Calculated properties

RS-DDH gives rock salt yttrium(III) nitride (space group Fm-3m, no. 225) (under biaxial strain of -1.5% in the (111) plane, other dimensions fixed) a calculated Eg of 0.77 eV. Experimentally, unstrained YN (Fm-3m) has a band gap of 1.5 eV. r²SCAN gives orthoenstatite magnesium metasilicate (+3% shear, axes [010] and [001]) a calculated Eg of 5.69 eV. Measurements on unstrained MgSiO3 (enstatite, Pbca) find a band gap of 8.8 eV (300 K, normal-incidence specular reflectance). HSE12 predicts that Sn3S4SeTe (space group P3m1, no. 156) has a calculated Eg of 0.00 eV. HSE gives germanium ditelluride (space group I-42d, no. 122) a calculated Eg of 0.19 eV. Experimentally, GeTe2 (phase not stated) has an optical gap of 0.82 eV (film, annealed at 100 °C, partly crystallised, Tauc plot). mBEEF predicts that Mg2Cu2Si3 (space group C2/m) has a calculated Eg of 0.00 eV. HSE06+D3 predicts that BeCaP2Te3Se3 (space group P1, no. 1) has a calculated Eg of 1.64 eV. HSE12 predicts that Yb3NaK2S6 (space group C2/m, no. 12) (remark: doubtful: a missing or small moment may come from starting with too little spin, or none) has a calculated Eg of 0.00 eV. r²SCAN gives Au9NiAg2 (space group C2/m, no. 12) a calculated Eg of 0.00 eV. HSE06@PBE gives alpha-cristobalite SiO2 (space group P41212) a calculated Eg of 7.53 eV. Experiment gives SiO2 (quartz, P3121) a band gap of 9.0 eV (approximate). HSE06+D3(BJ) predicts that selenium(VI) oxide (space group P-421c, no. 114) (2 GPa) has a calculated Eg of 4.29 eV. r2SCANh gives Sn2HfS5Se (space group Cm, no. 8) a calculated Eg of 1.43 eV. r²SCAN gives PtNi3V6 (space group Amm2, no. 38) (8 GPa) a calculated Eg of 0.00 eV. DFT-LDA predicts that LiScRhPt (space group F-43m) (on the lattice of MgScRhPt) has a calculated Eg of 0.00 eV. HISS predicts that V2U (space group Fd-3m, no. 227) (+3% uniaxial strain parallel to [001]) has a calculated Eg of 0.00 eV. GAM predicts that Nb3ScYC4 (space group Cm, no. 8) has a calculated Eg of 0.00 eV. PBEsol+DMFT predicts that TiV3Pb2Ge2 (space group P3m1) has a calculated Eg of 0.00 eV. r2SCAN+D3(BJ) gives C6H6Te6 (space group P21/c, no. 14) a calculated Eg of 2.02 eV. HSE predicts that Cu2OCl2 (space group Fddd, no. 70) has a calculated Eg of 0.00 eV. r²SCAN gives PbCdRb2 (space group Cmcm, no. 63) a calculated Eg of 0.29 eV. HSE gives C12H36Br2P4Tc (space group I-42m) (at 1 GPa) (remark: doubtful: the run may have ended in a false, metastable or unconverged electronic or spin state) a calculated Eg of 0.00 eV. HSE gives Ag4PdCa5 (space group P4/mmm, no. 123) (uniaxially strained by +1% along [100], zero transverse strain) a calculated Eg of 0.00 eV. r²SCAN gives HgSnGePAs (space group Pm) a calculated Eg of 0.00 eV. OFR2 predicts that Mn5Fe2Ni3 (space group P4/mmm) has a calculated Eg of 0.00 eV. HSE gives Al6Cu (space group C2/m, no. 12) (15 GPa) a calculated Eg of 0.00 eV.